Relaxed structures from a DFT study of Ni(CO)4 adsorbed on Al/Ni-terminated NiAl(110) precovered with 2.1 CH3CH(CH2)CH3 per nm²

They can include metastable forms and reference structures, such as a clean host or a free molecule. Learned potentials proposed many of the starting structures, and made any amorphous part.

A slab (Al32C12H18Ni33O4), relaxed in rev-vdW-DF2 with the first 32 atoms held:
99
Lattice="9.9787 0 0 -3.3262 9.408 0 0 0 27.5" pbc="T T F"
Ni 0 0 6
Al 2.495 0 6
Ni 4.989 0 6
Al 7.484 0 6
Al -0.832 2.352 6
Ni 1.663 2.352 6
Al 4.158 2.352 6
Ni 6.652 2.352 6
Ni -1.663 4.704 6
Al 0.832 4.704 6
Ni 3.326 4.704 6
Al 5.821 4.704 6
Al -2.495 7.056 6
Ni 0 7.056 6
Al 2.495 7.056 6
Ni 4.989 7.056 6
Al 0.832 1.176 8.037
Ni 3.326 1.176 8.037
Al 5.821 1.176 8.037
Ni 8.316 1.176 8.037
Ni 0 3.528 8.037
Al 2.495 3.528 8.037
Ni 4.989 3.528 8.037
Al 7.484 3.528 8.037
Al -0.832 5.88 8.037
Ni 1.663 5.88 8.037
Al 4.158 5.88 8.037
Ni 6.653 5.88 8.037
Ni -1.663 8.232 8.037
Al 0.832 8.232 8.037
Ni 3.326 8.232 8.037
Al 5.821 8.232 8.037
Ni 0.033 0.027 10.037
Al -0.828 2.356 10.012
Ni 6.667 2.392 10.037
Al 0.83 4.701 10.009
Al 5.817 4.713 10.045
Al -0.822 9.406 10.045
Al 4.157 9.407 10.048
Ni 1.655 2.343 10.066
Al 4.172 2.336 10.076
Ni 3.321 4.71 10.068
Ni 8.31 4.693 10.066
Al 2.49 7.049 10.083
Ni 4.953 7.034 10.124
Ni 0.007 7.053 10.068
Al 7.464 7.064 10.077
Ni 1.655 9.366 10.124
Ni 8.362 1.24 11.943
Ni 0.001 3.529 12.019
Ni 5.016 3.594 12.048
Ni -1.609 8.278 12.048
Ni 3.354 1.071 12.065
Al 5.82 1.264 12.069
Al 2.602 3.424 12.056
Al -0.965 5.946 12.056
Al 3.959 5.948 12.138
Ni 6.544 5.871 12.065
Al 0.962 8.066 12.138
Al 5.905 8.26 12.069
Al 0.826 1.196 12.181
Al 7.505 3.529 12.181
Ni 1.447 5.574 12.171
Ni 3.515 8.498 12.222
C 0.66 4.458 13.522
C 2.047 0.354 13.764
C 6.306 4.401 13.765
H 3.129 0.623 13.931
H 6.198 5.511 13.931
H 5.269 4.028 13.968
Ni 2.507 7.074 13.96
H -1.282 8.659 13.965
C 3.642 8.682 14.057
H 8.117 3.345 14.548
H 0.448 1.706 14.551
O 0.615 4.391 14.709
C 1.238 1.027 14.934
C 7.217 3.866 14.934
C 3.385 5.922 14.993
C 1.129 7.519 14.993
O 4.057 9.271 14.988
H 6.029 2.046 15.149
H 6.57 8.707 15.134
H 2.71 2.628 15.173
H -1.74 5.787 15.156
C 2.187 1.874 15.783
C 6.436 2.856 15.774
C 7.704 5.048 15.773
O 3.834 5.224 15.796
O 0.321 7.71 15.797
C -2.784 9.358 15.765
H 6.848 5.557 16.247
H 2.949 1.232 16.256
H 5.595 3.35 16.285
H -2.041 8.728 16.277
H -0.116 0.404 16.521
H 7.086 2.392 16.53
H 1.638 2.409 16.572
H -1.584 4.713 16.561

A slab (Al32C12H18Ni33O4), relaxed in rev-vdW-DF2 with the first 32 atoms held:
99
Lattice="9.9787 0 0 -3.3262 9.408 0 0 0 27.5" pbc="T T F"
Ni 0 0 6
Al 2.495 0 6
Ni 4.989 0 6
Al 7.484 0 6
Al -0.832 2.352 6
Ni 1.663 2.352 6
Al 4.158 2.352 6
Ni 6.652 2.352 6
Ni -1.663 4.704 6
Al 0.832 4.704 6
Ni 3.326 4.704 6
Al 5.821 4.704 6
Al -2.495 7.056 6
Ni 0 7.056 6
Al 2.495 7.056 6
Ni 4.989 7.056 6
Al 0.832 1.176 8.037
Ni 3.326 1.176 8.037
Al 5.821 1.176 8.037
Ni 8.316 1.176 8.037
Ni 0 3.528 8.037
Al 2.495 3.528 8.037
Ni 4.989 3.528 8.037
Al 7.484 3.528 8.037
Al -0.832 5.88 8.037
Ni 1.663 5.88 8.037
Al 4.158 5.88 8.037
Ni 6.653 5.88 8.037
Ni -1.663 8.232 8.037
Al 0.832 8.232 8.037
Ni 3.326 8.232 8.037
Al 5.821 8.232 8.037
Al 2.511 0.014 9.993
Ni 1.642 2.36 10.001
Al 4.136 2.371 10.023
Ni 6.638 2.416 10.044
Al 9.125 2.363 10.026
Ni 8.251 4.688 10.037
Al 7.481 0.04 10.057
Al 0.784 4.695 10.053
Ni 3.245 4.732 10.088
Al 5.763 4.761 10.059
Ni 0.03 7.052 10.058
Al 2.487 7.064 10.126
Al 7.444 7.069 10.064
Ni 1.685 9.386 10.074
Ni 6.635 9.401 10.084
Ni 4.952 7.133 10.192
Ni 3.329 1.155 11.948
Ni -1.539 8.3 11.902
Ni 8.329 1.232 11.978
Ni -0.053 3.479 11.986
Ni 4.916 3.577 11.962
Al -0.952 5.901 12.001
Ni 6.552 5.876 12.036
Al 0.887 1.171 12.066
Al 5.744 1.287 12.052
Al 2.48 3.431 12.129
Al 7.394 3.582 12.197
Ni 1.452 5.671 12.189
Al 4.031 5.904 12.159
Al 0.864 8.233 12.161
Ni 3.437 8.477 12.17
Al 5.922 8.28 12.317
C 8.434 2.812 13.859
C 1.101 5.462 13.94
C 3.603 8.836 13.918
H 8.421 1.71 14.02
H -0.464 3.075 13.96
H 6.687 6.306 14.012
Ni 2.393 7.102 14.037
C 6.436 7.4 14.131
H 5.659 3.562 14.426
H -1.504 8.083 14.366
H 0.338 0.699 14.588
H 5.505 7.378 14.719
O 0.631 4.993 14.915
O 3.927 9.379 14.914
H 7.868 4.552 14.993
C -2.423 8.027 14.989
C 7.75 3.461 15.109
C 1.275 8.103 15.053
C 3.439 6.172 15.183
H 6.073 2.079 15.325
C 6.259 3.163 15.262
C 0.56 0.034 15.441
O 0.74 8.756 15.832
H -1.682 6.194 15.942
H 1.395 0.483 16.001
O 3.931 5.564 16.025
H 9.647 0.032 16.086
H 5.878 3.622 16.187
C -2.127 7.159 16.22
H -0.408 3.192 16.305
C 8.488 3.029 16.383
H 8.307 1.962 16.582
H 6.92 6.958 16.776
H -1.429 7.664 16.903
H 8.116 3.601 17.249

A slab (Al32C12H18Ni33O4), relaxed in rev-vdW-DF2 with the first 32 atoms held:
99
Lattice="9.9787 0 0 -3.3262 9.408 0 0 0 27.5" pbc="T T F"
Ni 0 0 6
Al 2.495 0 6
Ni 4.989 0 6
Al 7.484 0 6
Al -0.832 2.352 6
Ni 1.663 2.352 6
Al 4.158 2.352 6
Ni 6.652 2.352 6
Ni -1.663 4.704 6
Al 0.832 4.704 6
Ni 3.326 4.704 6
Al 5.821 4.704 6
Al -2.495 7.056 6
Ni 0 7.056 6
Al 2.495 7.056 6
Ni 4.989 7.056 6
Al 0.832 1.176 8.037
Ni 3.326 1.176 8.037
Al 5.821 1.176 8.037
Ni 8.316 1.176 8.037
Ni 0 3.528 8.037
Al 2.495 3.528 8.037
Ni 4.989 3.528 8.037
Al 7.484 3.528 8.037
Al -0.832 5.88 8.037
Ni 1.663 5.88 8.037
Al 4.158 5.88 8.037
Ni 6.653 5.88 8.037
Ni -1.663 8.232 8.037
Al 0.832 8.232 8.037
Ni 3.326 8.232 8.037
Al 5.821 8.232 8.037
Al 7.496 0.006 9.976
Al -0.82 2.363 10.027
Al 4.159 2.374 10.043
Ni 8.277 4.694 10.037
Al -2.466 7.058 10.016
Al -0.815 9.372 10.029
Ni 1.685 9.353 10.023
Ni 0.028 0.026 10.081
Ni 1.647 2.283 10.065
Ni 6.677 2.378 10.066
Al 0.842 4.682 10.066
Ni 3.339 4.74 10.142
Al 5.806 4.695 10.056
Ni 0.056 7.024 10.097
Al 2.505 7.043 10.15
Ni 4.979 7.08 10.052
Ni 3.316 1.093 11.919
Ni 8.326 1.153 11.936
Ni 6.66 5.899 11.917
Al 5.71 1.233 11.98
Ni -0.052 3.458 11.958
Ni -1.571 8.206 11.969
Al 2.509 3.407 12.07
Ni 4.975 3.617 12.075
Al -0.905 5.831 12.117
Al 5.982 8.178 12.077
Ni 3.549 8.526 12.11
Ni 1.501 5.595 12.249
Al 4.13 6.006 12.181
Al 0.941 8.204 12.214
Al 7.469 3.492 12.305
Al 0.86 1.132 12.528
C 7.688 0.258 13.452
H 5.055 3.491 13.92
Ni 2.549 7.069 13.917
C 6.175 3.295 13.983
C 1.493 5.445 14.106
H 6.224 2.248 14.334
C 0.85 1.464 14.544
H -1.724 8.157 14.519
O 7.713 0.35 14.637
H 0.974 2.554 14.651
H -1.194 4.019 14.705
H 6.587 5.246 14.823
H 2.882 0.845 14.903
H -0.166 1.237 14.902
C 4.019 6.815 14.898
C 1.775 8.279 14.98
O 1.172 4.845 15.064
C 6.647 4.193 15.155
C 1.895 0.734 15.392
C -1.754 8.654 15.51
C 8.089 3.888 15.55
O 4.887 6.869 15.654
O 1.507 9.052 15.791
H 8.188 2.847 15.896
H -2.769 8.508 15.916
H 4.664 4.167 16.098
H -1.045 8.129 16.169
C 5.718 3.979 16.355
H -1.553 4.553 16.36
H 2.25 2.446 16.706
H 5.795 2.938 16.71
C 1.989 1.379 16.782
H 5.988 4.645 17.189
H 1.022 1.307 17.306
H 2.752 0.88 17.4

A slab (Al32C12H18Ni33O4), relaxed in rev-vdW-DF2 with the first 32 atoms held:
99
Lattice="9.9787 0 0 -3.3262 9.408 0 0 0 27.5" pbc="T T F"
Ni 0 0 6
Al 2.495 0 6
Ni 4.989 0 6
Al 7.484 0 6
Al -0.832 2.352 6
Ni 1.663 2.352 6
Al 4.158 2.352 6
Ni 6.652 2.352 6
Ni -1.663 4.704 6
Al 0.832 4.704 6
Ni 3.326 4.704 6
Al 5.821 4.704 6
Al -2.495 7.056 6
Ni 0 7.056 6
Al 2.495 7.056 6
Ni 4.989 7.056 6
Al 0.832 1.176 8.037
Ni 3.326 1.176 8.037
Al 5.821 1.176 8.037
Ni 8.316 1.176 8.037
Ni 0 3.528 8.037
Al 2.495 3.528 8.037
Ni 4.989 3.528 8.037
Al 7.484 3.528 8.037
Al -0.832 5.88 8.037
Ni 1.663 5.88 8.037
Al 4.158 5.88 8.037
Ni 6.653 5.88 8.037
Ni -1.663 8.232 8.037
Al 0.832 8.232 8.037
Ni 3.326 8.232 8.037
Al 5.821 8.232 8.037
Al 7.482 0.009 9.991
Ni 1.657 2.316 10.029
Al -0.829 2.363 10.015
Al -2.465 7.065 10.043
Ni 4.968 7.074 10.048
Al -0.828 9.395 10.036
Ni 1.652 9.381 10.049
Ni 0.011 0.012 10.055
Al 4.148 2.374 10.071
Ni 6.683 2.378 10.086
Al 0.826 4.704 10.065
Ni 3.327 4.748 10.142
Al 5.797 4.693 10.059
Ni 8.273 4.684 10.05
Ni 0.03 7.058 10.137
Al 2.502 7.051 10.109
Ni 6.624 5.888 11.931
Ni 3.298 1.105 12.023
Ni 8.351 1.157 11.972
Al 5.714 1.257 11.995
Ni -0.069 3.463 11.965
Al 2.474 3.451 12.069
Ni 4.947 3.635 12.087
Al -0.947 5.834 12.122
Ni -1.563 8.238 12.055
Al 1.023 8.166 12.134
Al 5.957 8.17 12.053
Ni 3.548 8.551 12.146
Al 0.818 1.183 12.169
Ni 1.462 5.627 12.25
Al 4.094 6.021 12.189
Al 7.448 3.497 12.331
C 7.734 0.246 13.488
C 2.039 0.343 13.748
H 3.094 0.681 13.93
H 5.036 3.495 13.936
Ni 2.494 7.097 13.939
H -1.22 8.643 13.936
C 6.14 3.227 13.997
C 1.347 5.518 14.098
H 6.129 2.164 14.308
H 0.253 1.434 14.542
O 7.775 0.317 14.674
H -1.196 3.74 14.775
C 1.177 0.949 14.919
H 2.352 2.791 14.947
H 6.659 5.107 14.934
C 3.951 6.757 14.911
C 1.671 8.283 14.977
O 0.925 4.983 15.055
C 6.654 4.038 15.216
H 6.842 8.45 15.331
C 1.986 2.021 15.647
C 8.071 3.623 15.609
O 4.82 6.726 15.668
O 1.273 9.035 15.759
H 8.091 2.564 15.915
C -2.581 9.236 15.865
H 2.86 1.572 16.143
H 4.665 4.091 16.146
H -1.697 8.774 16.335
H 1.372 2.532 16.402
C 5.703 3.828 16.4
H 8.441 4.234 16.445
H 0.09 0.217 16.658
H 5.717 2.77 16.71
H 6.005 4.441 17.263

A slab (Al32C12H18Ni33O4), relaxed in rev-vdW-DF2 with the first 32 atoms held:
99
Lattice="9.9787 0 0 -3.3262 9.408 0 0 0 27.5" pbc="T T F"
Ni 0 0 6
Al 2.495 0 6
Ni 4.989 0 6
Al 7.484 0 6
Al -0.832 2.352 6
Ni 1.663 2.352 6
Al 4.158 2.352 6
Ni 6.652 2.352 6
Ni -1.663 4.704 6
Al 0.832 4.704 6
Ni 3.326 4.704 6
Al 5.821 4.704 6
Al -2.495 7.056 6
Ni 0 7.056 6
Al 2.495 7.056 6
Ni 4.989 7.056 6
Al 0.832 1.176 8.037
Ni 3.326 1.176 8.037
Al 5.821 1.176 8.037
Ni 8.316 1.176 8.037
Ni 0 3.528 8.037
Al 2.495 3.528 8.037
Ni 4.989 3.528 8.037
Al 7.484 3.528 8.037
Al -0.832 5.88 8.037
Ni 1.663 5.88 8.037
Al 4.158 5.88 8.037
Ni 6.653 5.88 8.037
Ni -1.663 8.232 8.037
Al 0.832 8.232 8.037
Ni 3.326 8.232 8.037
Al 5.821 8.232 8.037
Al 7.5 0.004 10.046
Al -0.819 2.339 10.035
Al 5.835 4.717 10.02
Ni 8.316 4.693 10.014
Al -2.488 7.049 10.043
Ni -0.016 7.036 9.988
Al 2.505 7.05 10.01
Ni 5.006 7.059 10.005
Ni -3.319 9.397 10.014
Al 2.506 0.005 10.068
Ni 5.019 0.014 10.075
Al 4.167 2.337 10.102
Ni 6.646 2.34 10.073
Ni 1.711 2.372 10.148
Al 0.833 4.684 10.064
Ni 3.315 4.671 10.082
Ni 5.053 3.63 11.925
Ni 1.689 5.91 11.913
Ni 3.35 8.21 11.918
Ni 3.333 1.121 12.05
Ni 8.328 1.169 11.973
Ni -0.031 3.479 11.954
Ni 6.676 5.88 11.968
Ni -1.666 8.185 11.97
Al 0.826 1.125 12.134
Al -0.816 5.856 12.149
Al 4.19 5.913 12.109
Al 0.823 8.159 12.054
Al 7.506 3.529 12.162
Al 5.829 8.224 12.162
Al 5.855 1.149 12.282
Al 2.508 3.558 12.43
H 3.529 1.312 13.868
C 4.651 1.159 13.985
C 2.145 3.729 14.45
H 1.451 8.421 14.368
H 4.932 2.1 14.493
H 1.039 3.754 14.482
H 2.696 5.825 14.494
H 4.806 4.471 14.773
C 1.499 9.374 14.947
H 3.68 9.404 14.869
H 2.445 2.798 14.967
C 2.709 4.955 15.188
H -0.611 9.26 15.484
C 6.196 0.004 15.617
C 4.156 4.73 15.628
O 8.343 3.435 15.699
O 6.508 8.173 15.715
C 0.371 9.329 15.98
H 0.801 5.573 16.055
H 4.58 5.63 16.102
H 6.297 0.923 16.218
C 8.819 2.582 16.301
H 3.011 8.549 16.287
C 6.395 9.146 16.311
H 4.212 3.902 16.356
C 1.828 5.343 16.382
H 3.708 0.833 16.599
H 0.477 8.46 16.65
H 2.229 6.229 16.901
H 1.778 4.522 17.114
Ni 9.504 1.238 17.303
C 1.104 1.74 18.032
O 2.097 2.06 18.509
C 8.315 0.862 18.615
O 7.55 0.618 19.433

A slab (Al32C12H18Ni33O4), relaxed in rev-vdW-DF2 with the first 32 atoms held:
99
Lattice="9.9787 0 0 -3.3262 9.408 0 0 0 27.5" pbc="T T F"
Ni 0 0 6
Al 2.495 0 6
Ni 4.989 0 6
Al 7.484 0 6
Al -0.832 2.352 6
Ni 1.663 2.352 6
Al 4.158 2.352 6
Ni 6.652 2.352 6
Ni -1.663 4.704 6
Al 0.832 4.704 6
Ni 3.326 4.704 6
Al 5.821 4.704 6
Al -2.495 7.056 6
Ni 0 7.056 6
Al 2.495 7.056 6
Ni 4.989 7.056 6
Al 0.832 1.176 8.037
Ni 3.326 1.176 8.037
Al 5.821 1.176 8.037
Ni 8.316 1.176 8.037
Ni 0 3.528 8.037
Al 2.495 3.528 8.037
Ni 4.989 3.528 8.037
Al 7.484 3.528 8.037
Al -0.832 5.88 8.037
Ni 1.663 5.88 8.037
Al 4.158 5.88 8.037
Ni 6.653 5.88 8.037
Ni -1.663 8.232 8.037
Al 0.832 8.232 8.037
Ni 3.326 8.232 8.037
Al 5.821 8.232 8.037
Ni 5.022 0.027 10.037
Ni 1.677 2.392 10.037
Al 4.16 2.356 10.012
Al 0.827 4.712 10.045
Al 5.819 4.702 10.009
Al -0.833 9.407 10.048
Al 4.167 9.407 10.046
Al -0.818 2.336 10.077
Ni 6.644 2.343 10.066
Ni 3.32 4.693 10.066
Ni 8.311 4.71 10.069
Ni -0.037 7.034 10.124
Al 7.479 7.049 10.083
Al 2.475 7.064 10.076
Ni 4.996 7.053 10.069
Ni 6.644 9.366 10.124
Ni 3.371 1.24 11.943
Ni 4.989 3.528 12.019
Ni 0.025 3.595 12.048
Ni 3.38 8.278 12.049
Ni 8.342 1.072 12.065
Al 0.83 1.264 12.069
Al 7.59 3.424 12.056
Al -1.031 5.948 12.138
Ni 1.556 5.871 12.065
Al 4.024 5.946 12.056
Al 5.951 8.067 12.138
Al 0.915 8.26 12.069
Al 5.814 1.196 12.181
Al 2.515 3.528 12.181
Ni 6.435 5.573 12.172
Ni -1.475 8.498 12.222
C 5.644 4.458 13.523
C 7.034 0.353 13.764
C 1.313 4.399 13.764
H 8.115 0.625 13.932
H 1.21 5.509 13.931
H 0.274 4.031 13.964
Ni -2.482 7.074 13.96
H 3.707 8.658 13.964
C -1.345 8.68 14.057
H 5.428 1.698 14.551
H 3.119 3.337 14.553
O 5.597 4.393 14.71
C 6.222 1.024 14.935
C 2.216 3.857 14.935
C -1.604 5.922 14.994
C 6.118 7.518 14.993
O -0.927 9.268 14.987
H 1.023 2.038 15.132
H 1.584 8.698 15.138
H 7.686 2.632 15.169
H 3.238 5.775 15.177
C 7.168 1.876 15.781
C 1.428 2.843 15.765
C 2.698 5.032 15.786
O -1.155 5.225 15.797
O 5.31 7.708 15.796
C 2.207 9.352 15.768
H 7.934 1.239 16.254
H 0.585 3.334 16.274
H 1.839 5.539 16.257
H 2.954 8.725 16.278
H 4.874 0.395 16.525
H 2.073 2.372 16.521
H 6.617 2.41 16.57
H 3.384 4.691 16.576

A slab (Al32C12H18Ni33O4), relaxed in rev-vdW-DF2 with the first 32 atoms held:
99
Lattice="9.9787 0 0 -3.3262 9.408 0 0 0 30" pbc="T T F"
Ni 0 0 6
Al 2.495 0 6
Ni 4.989 0 6
Al 7.484 0 6
Al -0.832 2.352 6
Ni 1.663 2.352 6
Al 4.158 2.352 6
Ni 6.652 2.352 6
Ni -1.663 4.704 6
Al 0.832 4.704 6
Ni 3.326 4.704 6
Al 5.821 4.704 6
Al -2.495 7.056 6
Ni 0 7.056 6
Al 2.495 7.056 6
Ni 4.989 7.056 6
Al 0.832 1.176 8.037
Ni 3.326 1.176 8.037
Al 5.821 1.176 8.037
Ni 8.316 1.176 8.037
Ni 0 3.528 8.037
Al 2.495 3.528 8.037
Ni 4.989 3.528 8.037
Al 7.484 3.528 8.037
Al -0.832 5.88 8.037
Ni 1.663 5.88 8.037
Al 4.158 5.88 8.037
Ni 6.653 5.88 8.037
Ni -1.663 8.232 8.037
Al 0.832 8.232 8.037
Ni 3.326 8.232 8.037
Al 5.821 8.232 8.037
Al 7.5 -0.001 10.044
Ni -1.64 4.678 10.037
Al 5.848 4.713 10.02
Al -2.483 7.037 10.041
Ni 0 7.026 9.993
Ni 5.01 7.049 10.011
Al 2.514 7.061 10.006
Ni 6.653 9.378 10.003
Ni 5.021 0.016 10.076
Al -0.804 2.345 10.076
Al 4.173 2.336 10.094
Ni 6.652 2.338 10.073
Ni 1.708 2.355 10.132
Al 0.844 4.67 10.083
Ni 3.326 4.688 10.069
Al -0.815 9.4 10.062
Ni 5.055 3.629 11.927
Ni 1.72 5.962 11.915
Ni 3.354 8.216 11.933
Ni 3.335 1.117 12.036
Ni 8.317 1.132 11.979
Ni 6.681 5.865 11.974
Ni -1.664 8.172 11.97
Al 0.824 1.078 12.085
Ni 0.008 3.481 12.061
Al -0.819 5.87 12.115
Al 4.199 5.906 12.135
Al 0.826 8.177 12.067
Al 7.515 3.509 12.159
Al 5.834 8.206 12.175
Al 5.849 1.147 12.3
Al 2.533 3.541 12.261
H 3.516 1.388 13.86
H 0.39 3.514 13.948
C 4.638 1.248 14.002
C 1.516 3.611 14.068
H 1.774 5.751 14.281
H 4.916 2.215 14.464
H 1.336 8.541 14.5
H 1.768 2.688 14.628
H 3.942 4.647 14.908
C 1.761 4.856 14.945
H 3.648 9.365 14.854
C 4.801 0.106 15.026
H -0.337 5.191 15.455
C 6.205 0.095 15.63
C 3.122 4.776 15.636
H 2.714 0.135 15.673
C 0.634 5.062 15.961
C 3.724 0.188 16.112
H 6.41 1.05 16.143
H 3.328 5.689 16.217
H 3.153 3.914 16.325
H 2.985 8.693 16.368
H 0.551 4.19 16.632
H 0.814 5.957 16.58
H 3.806 1.137 16.668
H 0.499 8.771 16.835
O 2.064 2.519 18.941
O 2.467 7.242 18.906
C 1.988 3.444 19.614
C 2.238 6.353 19.593
Ni 1.869 4.927 20.647
C 0.192 5.071 21.317
O -0.869 5.165 21.74
C 3.049 4.844 22.017
O 3.795 4.793 22.886

A slab (Al32C12H18Ni33O4), relaxed in rev-vdW-DF2 with the first 32 atoms held:
99
Lattice="9.9787 0 0 -3.3262 9.408 0 0 0 30" pbc="T T F"
Ni 0 0 6
Al 2.495 0 6
Ni 4.989 0 6
Al 7.484 0 6
Al -0.832 2.352 6
Ni 1.663 2.352 6
Al 4.158 2.352 6
Ni 6.652 2.352 6
Ni -1.663 4.704 6
Al 0.832 4.704 6
Ni 3.326 4.704 6
Al 5.821 4.704 6
Al -2.495 7.056 6
Ni 0 7.056 6
Al 2.495 7.056 6
Ni 4.989 7.056 6
Al 0.832 1.176 8.037
Ni 3.326 1.176 8.037
Al 5.821 1.176 8.037
Ni 8.316 1.176 8.037
Ni 0 3.528 8.037
Al 2.495 3.528 8.037
Ni 4.989 3.528 8.037
Al 7.484 3.528 8.037
Al -0.832 5.88 8.037
Ni 1.663 5.88 8.037
Al 4.158 5.88 8.037
Ni 6.653 5.88 8.037
Ni -1.663 8.232 8.037
Al 0.832 8.232 8.037
Ni 3.326 8.232 8.037
Al 5.821 8.232 8.037
Ni -1.639 4.68 10.036
Al 5.85 4.713 10.02
Al -2.481 7.039 10.042
Ni 0.001 7.024 9.995
Ni 5.012 7.049 10.012
Al 2.514 7.059 10.009
Al 4.174 9.407 10.047
Ni 6.654 9.379 10.005
Ni 5.022 0.015 10.077
Al -0.804 2.346 10.077
Al 4.174 2.335 10.099
Ni 6.652 2.337 10.076
Ni 1.708 2.353 10.129
Al 0.846 4.67 10.086
Ni 3.327 4.686 10.072
Al -0.815 9.398 10.062
Ni 5.061 3.634 11.929
Ni 1.722 5.959 11.918
Ni 3.354 8.216 11.937
Ni 3.332 1.107 12.037
Ni 8.316 1.134 11.984
Ni 6.682 5.87 11.974
Ni -1.663 8.172 11.975
Al 0.823 1.079 12.088
Ni 0.005 3.483 12.061
Al -0.818 5.869 12.118
Al 4.201 5.909 12.134
Al 0.827 8.173 12.069
Al 7.516 3.513 12.159
Al 5.832 8.208 12.173
Al 5.85 1.148 12.305
Al 2.538 3.537 12.257
H 3.521 1.378 13.864
C 4.644 1.263 14.008
H 0.416 3.52 13.964
C 1.541 3.611 14.072
H 1.781 5.75 14.29
H 4.902 2.24 14.459
H 1.42 8.563 14.529
H 1.797 2.687 14.627
H 3.987 4.674 14.837
H 7.012 0.094 14.926
C 1.805 4.852 14.948
C 4.83 0.137 15.047
H -0.277 5.154 15.539
H 2.73 0.085 15.65
C 3.189 4.787 15.591
C 6.218 0.196 15.683
C 0.715 5.033 16.006
C 3.727 0.184 16.109
H 6.364 1.16 16.199
H 3.401 5.699 16.172
H 3.257 3.926 16.276
H 3.021 8.799 16.424
H 0.905 5.922 16.628
H 3.759 1.142 16.654
H 0.67 4.155 16.671
H 0.519 8.778 16.842
O 3.601 3.239 19.112
C 3.78 2.308 19.758
O -1.16 8.143 19.878
C -0.429 8.952 20.227
O 3.504 9.298 20.383
C 5.754 0.255 20.534
Ni 4.053 0.831 20.766
C 3.767 1.213 22.511
O 3.58 1.459 23.615

A slab (Al32C8H18Ni32), relaxed in rev-vdW-DF2 with the first 32 atoms held:
90
Lattice="9.9787 0 0 -3.3262 9.408 0 0 0 27.5" pbc="T T F"
Ni 0 0 6
Al 2.495 0 6
Ni 4.989 0 6
Al 7.484 0 6
Al -0.832 2.352 6
Ni 1.663 2.352 6
Al 4.158 2.352 6
Ni 6.652 2.352 6
Ni -1.663 4.704 6
Al 0.832 4.704 6
Ni 3.326 4.704 6
Al 5.821 4.704 6
Al -2.495 7.056 6
Ni 0 7.056 6
Al 2.495 7.056 6
Ni 4.989 7.056 6
Al 0.832 1.176 8.037
Ni 3.326 1.176 8.037
Al 5.821 1.176 8.037
Ni 8.316 1.176 8.037
Ni 0 3.528 8.037
Al 2.495 3.528 8.037
Ni 4.989 3.528 8.037
Al 7.484 3.528 8.037
Al -0.832 5.88 8.037
Ni 1.663 5.88 8.037
Al 4.158 5.88 8.037
Ni 6.653 5.88 8.037
Ni -1.663 8.232 8.037
Al 0.832 8.232 8.037
Ni 3.326 8.232 8.037
Al 5.821 8.232 8.037
Al 2.493 0.021 10.021
Al 7.469 0.011 10.039
Ni 1.659 2.363 10.001
Al 4.155 2.354 10.038
Al 0.811 4.716 10.03
Ni 3.298 4.693 10.003
Ni -0.006 7.072 10.011
Al 2.484 7.052 10.033
Ni 1.647 9.405 10.006
Ni 6.66 2.394 10.093
Al 9.137 2.364 10.063
Al 5.812 4.729 10.107
Ni 8.264 4.691 10.133
Ni 4.991 7.091 10.078
Al 7.471 7.058 10.075
Ni 6.646 9.386 10.065
Ni 8.286 1.157 11.947
Ni 0.014 3.569 11.946
Ni 3.291 8.229 11.938
Ni -1.588 8.316 11.932
Ni 3.309 1.187 11.959
Ni 4.928 3.497 11.969
Ni 1.645 5.882 11.966
Al 0.817 1.221 12.111
Al 5.788 1.15 12.111
Al -0.804 5.914 12.095
Al 4.094 5.852 12.076
Ni 6.648 5.936 12.069
Al 2.464 3.527 12.161
Al 0.843 8.242 12.161
Al 5.763 8.269 12.279
Al 7.435 3.541 12.469
H 6.654 6.175 13.928
C 6.285 7.248 14.017
H -1.849 8.373 14.208
H 4.929 2.99 14.473
C 7.754 3.244 14.477
H 7.975 2.163 14.581
H 5.332 7.126 14.568
H -1.261 3.756 14.668
H 9.562 0.502 14.782
C -2.661 8.008 14.88
C 5.437 2.823 15.44
H 6.449 4.703 15.401
H 5.651 1.741 15.517
C 6.722 3.642 15.541
H -1.487 6.256 15.453
C 6.677 9.231 15.532
C -2 7.11 15.926
H 0.761 0.396 16.115
H 4.726 3.086 16.239
H 5.864 8.925 16.212
H -1.252 7.671 16.509
H 7.231 6.708 16.63
C 7.334 3.501 16.942
H 8.245 4.11 17.044
H 7.609 2.45 17.135
H 6.623 3.814 17.723
